DFT results

formula & case & method & remark & weight of the assigned motion in the band [%] \\
\hline
bare ruthenium (0001) substrate & band of the bend of CH bonded to two C and two Ru (mixed with the bend of CH bonded to two C and Ru; the higher in wavenumber of 2 such; one mode per cell) at the reacting site after the step RuCp2 → Ru(C5H5)* + C5H5*, 1.0 nm² surface cell & r2SCAN+rVV10 & the product may have lower forms & 48 \\